- monoclinic HfCr2N [Cm]: DFT-LDA (remark: doubtful: it includes the strain energy of another functional's geometry) ΔE vs. Cmmm order 257.1 meV atom⁻¹
- triclinic Pb2CdSnTe4 [P-1]: DFT-LDA (remark: doubtful: it includes the strain energy of another functional's geometry) ΔE vs. Cmmm order -8.515 meV atom⁻¹